DFT results

ZnInGaO4 (R3m), Be-for-Zn substitution by HSE06 (remark: this charge state isn't settled) => minimum Be–O interatomic distance in charge state +3 1.60 Å, off-centre displacement of the Be atom at charge +3 0.71 Å, minimum Be–O interatomic distance in charge state 0 1.72 Å, off-centre displacement of the Be atom at charge 0 0.05 Å